First-principles data

Crystal, Case, Method, Remark, Quadrupole coupling C_Q of ¹⁷O [MHz]
InGaZnO4 quenched into the amorphous state at 270 K ps⁻¹, "O atom (bonded to 2 In and 1 Ga; 3.77 Å from the defect) at an O vacancy (charge 0; the missing O was bonded to 1 In and 2 Zn; nearest metals Zn at 1.7 Å, Zn at 1.7 Å, In at 2.5 Å, Ga at 3.6 Å and Zn at 3.6 Å)", LAK on r²SCAN geometries, such values missed their lab check; a learned potential made the glass, 4.01